Si(110), with one H on each top Si atom, after replacing 0.8 H per nm² by F, removal of one surface atom as SiF(g), 1.25 nm² cell by HSE06//r2SCAN+rVV10 (remark: not checked against measurements; an upper bound) → removal energy of the most easily removed site found, with surface species providing any ligands 5.35 eV
Cl-covered Al(100) at a coverage of 6.3 Cl atoms/nm², starting from the clean surface, removal of one surface atom as AlCl(g), 1.27 nm² surface cell by r2SCAN+rVV10 (remark: not checked against measurements; a rebuilt layer, which a real surface needn't reach; an upper bound) → removal energy of the most easily removed site found, with surface species providing any ligands 2.28 eV
Cl-covered Cu(110) at a coverage of 11.2 Cl atoms/nm², starting from the clean surface, removal of one surface atom as CuCl2(g), 0.72 nm² surface cell by rev-vdW-DF2//r2SCAN+rVV10 (remark: not checked against measurements; a rebuilt layer, which a real surface needn't reach; an upper bound) → removal energy of the most easily removed site found, with surface species providing any ligands 1.14 eV
initially bare Si0.5Ge0.5(100), with buckled dimers (p(2×2)), after adsorbing 6.5 F per nm², removal of one surface atom as SiF3(g), 1.23 nm² surface cell by HSE06//r2SCAN+rVV10 (remark: not checked against measurements; a rebuilt layer, which a real surface needn't reach; an upper bound; one random arrangement of the alloy) → removal energy of the most easily removed site found, with surface species providing any ligands 2.82 eV